Calculated properties

r2SCAN shifted to the HSE06 gap + SOC predicts that ordered Na1.5Li0.5NpN3 (C2/m) has a calculated onset above band gap of 0.10 eV, an onset of direct absorption at 10 per μm of 1.96 eV, a direct absorption at 589 nm of 18 per μm and an efficiency of an ideal solar cell 0.5 μm thick by direct absorption of 23.8 %.
r2SCAN+U+rVV10 shifted to the HSE06 gap gives Rb3Mn2PdCl9 (P-3m1) a calculated onset above band gap of 0.12 eV, an onset of direct absorption at 10 per μm of 2.84 eV, a direct absorption at 589 nm of 0.00 per μm and an efficiency of an ideal solar cell 0.5 μm thick by direct absorption of 14.2 %.
r2SCAN+rVV10 shifted to the HSE06 gap gives At2Cl (C2) a calculated onset above band gap of 0.21 eV, an onset of direct absorption at 10 per μm of 2.33 eV, a direct absorption at 589 nm of 0.00 per μm and an efficiency of an ideal solar cell 0.5 μm thick by direct absorption of 15.8 %.
r2SCAN shifted to the HSE06 gap + SOC predicts that Ag3IrF6 (P2_1/c) has a calculated onset above band gap of 0.08 eV, an onset of direct absorption at 10 per μm of 4.90 eV, a direct absorption at 589 nm of 1.2 per μm and an efficiency of an ideal solar cell 0.5 μm thick by direct absorption of 19.5 %.
r2SCAN+rVV10 shifted to the HSE06 gap predicts that Ba4SnI4 (C2/m) has a calculated onset above band gap of 0.09 eV, an onset of direct absorption at 10 per μm of 1.53 eV, a direct absorption at 589 nm of 18 per μm and an efficiency of an ideal solar cell 0.5 μm thick by direct absorption of 17.0 %.
r2SCAN shifted to the HSE06 gap + SOC predicts that ordered Rb0.5K0.5MgBi (P4mm) has a calculated onset above band gap of 0.23 eV, an onset of direct absorption at 10 per μm of 1.86 eV, a direct absorption at 589 nm of 15 per μm and an efficiency of an ideal solar cell 0.5 μm thick by direct absorption of 9.4 %.
r2SCAN+rVV10 shifted to the HSE06 gap predicts that TeSe2 (C2) has a calculated onset above band gap of 0.09 eV, an onset of direct absorption at 10 per μm of 1.71 eV, a direct absorption at 589 nm of 28 per μm and an efficiency of an ideal solar cell 0.5 μm thick by direct absorption of 29.5 %.
r2SCAN+rVV10 shifted to the HSE06 gap gives C15H11NO2S6 (P-1) a calculated onset above band gap of 0.05 eV, an onset of direct absorption at 10 per μm of 3.21 eV, a direct absorption at 589 nm of 0.00 per μm and an efficiency of an ideal solar cell 0.5 μm thick by direct absorption of 9.9 %.
r2SCAN+rVV10 shifted to the HSE06 gap gives Cs2SrU2S7 (I4/mmm) a calculated onset above band gap of 0.08 eV, an onset of direct absorption at 10 per μm of 2.34 eV, a direct absorption at 589 nm of 0.91 per μm and an efficiency of an ideal solar cell 0.5 μm thick by direct absorption of 19.6 %.
r2SCAN shifted to the HSE06 gap predicts that Li2NdErSe4 (P2/m) (remark: 4f levels left out) has a calculated onset above band gap of 0.98 eV, an onset of direct absorption at 10 per μm of 3.33 eV, a direct absorption at 589 nm of 0.00 per μm and an efficiency of an ideal solar cell 0.5 μm thick by direct absorption of 4.6 %.
r2SCAN+U shifted to the HSE06 gap predicts that AgNiF6 (R-3) has a calculated onset above band gap of 0.01 eV, an onset of direct absorption at 10 per μm of 1.14 eV, a direct absorption at 589 nm of 16 per μm and an efficiency of an ideal solar cell 0.5 μm thick by direct absorption of 26.7 %.
r2SCAN+rVV10 shifted to the HSE06 gap predicts that KHg2AlS4 (I222) has a calculated onset above band gap of 0.63 eV, an onset of direct absorption at 10 per μm of 3.71 eV, a direct absorption at 589 nm of 0.00 per μm and an efficiency of an ideal solar cell 0.5 μm thick by direct absorption of 3.6 %.
r2SCAN shifted to the HSE06 gap predicts that CuInMo2O8 (C2/c) has a calculated onset above band gap of 0.11 eV, an onset of direct absorption at 10 per μm of 1.41 eV, a direct absorption at 589 nm of 25 per μm and an efficiency of an ideal solar cell 0.5 μm thick by direct absorption of 29.5 %.
r2SCAN+rVV10 shifted to the HSE06 gap gives Ba2BePuS5 (Cmc2_1) a calculated onset above band gap of 0.06 eV, an onset of direct absorption at 10 per μm of 2.17 eV, a direct absorption at 589 nm of 9.4 per μm and an efficiency of an ideal solar cell 0.5 μm thick by direct absorption of 27.8 %.
r2SCAN shifted to the HSE06 gap + SOC gives PbTe (P63/mmc) a calculated onset above band gap of 0.14 eV, an onset of direct absorption at 10 per μm of 1.33 eV, a direct absorption at 589 nm of 57 per μm and an efficiency of an ideal solar cell 0.5 μm thick by direct absorption of 13.2 %.
r2SCAN+U+rVV10 shifted to the HSE06 gap gives TlGeVI6 (P312) a calculated onset above band gap of 0.27 eV, an onset of direct absorption at 10 per μm of 0.78 eV, a direct absorption at 589 nm of 4.5 per μm and an efficiency of an ideal solar cell 0.5 μm thick by direct absorption of 11.8 %.